Calculated properties

When Cs<sub>2</sub>PtHg (space group #63) is calculated with r2SCAN, the formation energy is -0.17 eV/atom.
When Ta2ON2 (space group P2/m) is calculated with r2SCAN, the net magnetic moment is 0.00 μB/atom.